Simulation summary

Pca2₁ Hf0.5Zr0.5O2 with 12.5% Nb on cation sites and 6.25% N on anion sites, stress-free, one quasi-random Hf14Zr14Nb4O60N4 cell by r2SCAN+rVV10 → mean Bader charge of Nb 2.76 e, mean Bader charge of Hf 2.72 e, mean Bader charge of Zr 2.68 e, mean Bader charge of O -1.34 e, mean Bader charge of N -1.55 e